Compound; Space group; Case; Functional; Remark; Result; experiment
CsCaMnCl6; C2; (100) surface plane, 10.4 Å thick layer; DFT (LDA); -; net magnetization 0.44 μB/atom; -
Ru3Rh4Co7; P3m1; -; r²SCAN+rVV10; -; "electronic density of states near the Fermi level (within about 0.4 eV) 0.994 states/eV per atom; degree of spin polarisation around EF -20.15 %; largest local magnetic moment (spin contribution) 2.039 Bohr magnetons"; -
RuCo2PtAl4; R-3m; neutral ruthenium-on-platinum antisite defect (RuPt), 32 atoms per supercell, pure elements as reference; hybrid DFT (HSE06); doubtful: it includes the strain energy of another functional's geometry; E_form -0.37 eV; -
Ta4Rh5In; P4/mmm; (110) surface, 8.1 Å film; DFT (r2SCAN); -; "mean nearest-neighbour distance 2.663 Å; slab thickness between the outermost nuclei 7.080 Å; minimum interatomic distance 2.586 Å"; -
Au6Cu2Ga; C2/m; neutral gold-on-gallium antisite defect (AuGa), 36 atoms per supercell, pure elements as reference; PET-MAD-S 1.6 (machine-learned potential); -; E_form 0.41 eV; -
RbCaCO3F; P-6m2; (11-20) surface plane, 12.8 Å thick layer; DFT (r2SCAN); -; electron affinity χ 1.18 eV; -
ZrNbFe2AsP; Pmn2_1; -; DFT (r2SCAN); -; formation enthalpy -0.68 eV per atom; -
MgCu2Se2; R-3m; (11-20) surface, 3.9 Å film; hybrid DFT (HSE06); -; surface energy per unit area 0.34 J m⁻²; -
SrPtH4; Immm; silver at the platinum position (AgPt), substitution level 1/6; DFT (LDA); doubtful: it includes the strain energy of another functional's geometry; substitution energy 2.81 eV; -
Pb3O4; Pbam; V substituting for Pb (site 1 of 2), 1 in 12; hybrid DFT (HSE06); doubtful: the run may have ended in a false, metastable or unconverged electronic or spin state; "calculated widest band gap in the vicinity of the Fermi level 0.496 eV; calculated gap between the highest occupied and lowest unoccupied levels 0.000 eV; M_tot per cell 0.000 Bohr magnetons; largest local magnetic moment (spin contribution) 0.000 Bohr magnetons"; undoped Pb3O4 (red lead, P42/mbc): band gap = 2.25 eV
Sc9ZrIn2; P4/mmm; -; PET-OMAD-S (machine-learned potential); -; bulk modulus K 55 GPa; -
Zr2Sn; I4/mmm; (101) surface plane, 13.8 Å thick layer; hybrid DFT (HSE06); -; electronic density of states near the Fermi level (within about 0.2 eV) 0.360 states/eV per atom; -
Zr5NiPt2; P-4m2; -; DFT-PBEsol; -; electronic density of states near the Fermi level (within about 0.4 eV) 0.898 states/eV per atom; -
ZrMnPt2; I-4m2; (100) surface plane, 3.9 Å thick layer; PET-OMat-S (machine-learned potential); -; surface energy per unit area 1.70 J m⁻²; -
V8Ru; I4/mmm; (101) surface plane, 11.2 Å thick layer; hybrid DFT (HSE06); doubtful: it includes the strain energy of another functional's geometry; surface energy per unit area 2.95 J m⁻²; -
Cd4S3Te; R3m; As substituting for S (site 2 of 3), 1 in 12; hybrid DFT (HSE06); doubtful: it includes the strain energy of another functional's geometry; substitution energy 2.14 eV; -
CoNi2InSb; P-6m2; (11-20) surface plane, 8.2 Å thick layer; optB88-vdW; -; net magnetization 0.19 μB/atom; -
TiNbWRu; Pmmm; -; mBEEF; -; electronic density of states near the Fermi level (within about 0.4 eV) 0.605 states/eV per atom; -
AuAg2; Immm; (100) surface, 8.5 Å film; DFT-PBEsol; -; surface energy per unit area 1.23 J m⁻²; -
Zr2AuAg; I4/mmm; cadmium at the silver position (CdAg), substitution level 1/8; DFT-PBEsol; -; substitution energy -0.08 eV; -
hafnium triselenide; P2_1/m; yttrium at the hafnium position (YHf), substitution level 1/8; rVV10; -; substitution energy -0.43 eV; -
La3Pd2NiSn3; P31m; antimony at the tin position (SbSn), substitution level 1/9; PET-OMAD-S (machine-learned potential); -; substitution energy -0.16 eV; -
Sr2CaInN; P4/mmm; zirconium at the strontium position (ZrSr), substitution level 1/16; hybrid DFT (HSE06); -; electronic density of states near the Fermi level (within about 0.4 eV) 0.567 states/eV per atom; -
CaAgGa4; C2/m; (110) surface plane, 10.2 Å thick layer; DFT (r2SCAN); -; vacuum work function 4.09 eV; -
Ti3Cr5; Im-3m; -; MACE-MPA-0 (machine-learned potential); -; formation enthalpy 0.10 eV per atom; -
SrAuAs; I4_1md; (110) surface plane, 12.4 Å thick layer; DFT-PBEsol; -; electron affinity χ 3.55 eV; -
Nb5W4Mo; P4/mmm; (110) surface plane, 9.1 Å thick layer; vdW-DF2; doubtful: it includes the strain energy of another functional's geometry; surface energy per unit area 2.19 J m⁻²; -
Tl2CdGeSe4; I-42m; -; DFT-PBEsol; -; average volume per atom 26.3 A^3/atom; -
Sr3Co2O4Cl2; I4/mmm; -; PBEsol+DMFT; -; "maximum long-time d-shell magnetic moment in the paramagnetic phase 2.837 Bohr magnetons; largest instantaneous d-shell magnetic moment 2.878 Bohr magnetons"; -
Co2Al5; P6_3/mmc; neutral cobalt-on-aluminum antisite defect (CoAl) (next to 8 Al and 4 Co), 28 atoms/cell; DFT (r2SCAN); -; "electronic density of states near the Fermi level (within about 0.4 eV) 0.392 states/eV per atom; degree of spin polarisation around EF -15.32 %; M_tot per cell 2.656 Bohr magnetons; largest local magnetic moment (spin contribution) 1.655 Bohr magnetons"; -
KRhSe2; P-3m1; (10-10) surface plane, 9.9 Å thick layer; evGW0@r²SCAN; -; calculated minimum vertical band gap 1.522 eV; -
rubidium; I4/mmm; (001) surface plane, 5.3 Å thick layer; DFT (r2SCAN); -; calculated Eg 0.00 eV; bulk Rb (Im-3m): band gap = 0 eV (a metal, no gap)